monoclinic hafnia, H at an interstitial site adjacent to Y substituting for Hf, net magnetization 1 μB (q = -1), 0 μB (q = -2), metastable geometry for q = -1 by HISS (remark: one charge is never the lowest (negative U); the pair isn't bound at some charges; such barriers missed their lab check, and real ones can be far lower) => classical barrier for electron capture at charge state -1 (configuration-coordinate diagram) 0.17 eV, Marcus-theory energy barrier to electron capture, initial charge -1 0.16 eV
diamond cubic silicon (Fd-3m), Cl at an interstitial site adjacent to Se on a lattice site, spin-polarized, total moment 0 μB at charge state +1 and 1 μB at charge state 0 by r2SCAN (remark: it has rearranged away from the named sites; depends on the cell's size; such barriers missed their lab check, and real ones can be far lower) => classical barrier for electron capture at charge state +1 (configuration-coordinate diagram) 0.03 eV, Marcus-theory energy barrier to electron capture, initial charge +1 0.02 eV
β-silicon carbide, F substituting for C, spin-polarized, total moment 1 μB at charge state +2 and 0 μB at charge state +1 by DD-r2SCAN (remark: one vibration describes it poorly; from an extrapolated curve; such barriers missed their lab check, and real ones can be far lower) => classical barrier for hole capture at charge state +1 (configuration-coordinate diagram) 0.03 eV
β-Si3N4 (P63/m), C on Si's site next to Ge on Si's site, net spin 1 μB at charge -1 and 0 μB at charge -2 by r2SCAN (remark: such barriers missed their lab check, and real ones can be far lower) => classical barrier for electron capture at charge state -1 (configuration-coordinate diagram) 0.00 eV, Marcus-theory energy barrier to electron capture, initial charge -1 0.01 eV, Marcus barrier height for hole trapping at the defect with charge -2 0.65 eV